rev-vdW-DF2 predicts that dissociation of adsorbed CH3CHCH3 into CH3CHCH2* and H* on Si-terminated C54 TiSi2(111) (remark: this method missed its lab check) has a reaction barrier measured from the adsorbed reactant of 1.34 eV.

optB88-vdW//rev-vdW-DF2 predicts that MoO(CH3)Cl2(ads) → Mo(CH3)Cl2(ads) + O(ads) on the Mo(110) surface (remark: the same calculation in rev-vdW-DF2 missed its lab check; a bond is so stretched that an adsorbate may be little more than its pieces; an earlier saddle may be higher; further bonds break past the saddle) has a reaction barrier measured from the adsorbed reactant of 0.13 eV.

r2SCAN+rVV10//rev-vdW-DF2 gives the reaction RuOF4* → RuF4* + O* on Ru(0001) (remark: the same calculation in rev-vdW-DF2 missed its lab check; the saddle has no imaginary mode on a rigid slab) a reaction barrier measured from the adsorbed reactant of 0.02 eV and a saddle-point energy with respect to the gaseous reactant of -5.38 eV.

rev-vdW-DF2 gives the reaction Ni(iPr-amd)2* → Ni(CH3CH(CH2)NC(CH3)NCH(CH3)CH3)(iPr-amd)* + H* on Al/Ni-terminated NiAl(110) precovered with 21.9 Ni per nm² (1.64 nm² cell, iPr-amd: N,N'-diisopropylacetamidinate) (remark: this method missed its lab check on clean surfaces' barriers; the barrier may be far too high, as the path may not begin at the reactant's lowest pose) a reaction barrier measured from the adsorbed reactant of 0.85 eV and a saddle-point energy with respect to the gaseous reactant of -2.82 eV.

optB88-vdW//rev-vdW-DF2 gives the reaction TiH(N(CH3)2)2Cl* → Ti(N(CH3)2)2Cl* + H* on Al-terminated γ-TiAl(110) (remark: the same calculation in rev-vdW-DF2 missed its lab check) a reaction barrier measured from the adsorbed reactant of 0.31 eV.

RPBE//rev-vdW-DF2 gives the bond scission step CF3C(O)CHC(CF3)O* → CF3C(O)CC(CF3)O* + H* on Cu(111) (hfac: hexafluoroacetylacetonate) a reaction barrier measured from the adsorbed reactant of 1.30 eV.

optB88-vdW//rev-vdW-DF2 predicts that the Al(CH3)Cl* fragmentation step giving AlCl* + CH3* on a CoAl(110) slab with an Al/Co mixed termination (remark: the same calculation in rev-vdW-DF2 missed its lab check) has a reaction barrier measured from the adsorbed reactant of 0.36 eV.

RPBE//rev-vdW-DF2 gives the reaction Hdmap* → dmap* + H* on Si-terminated NiSi2(111) (Hdmap: 1-dimethylamino-2-propanol, dmap: 1-dimethylamino-2-propoxide) a reaction barrier measured from the adsorbed reactant of 0.80 eV and a saddle-point energy with respect to the gaseous reactant of 0.88 eV.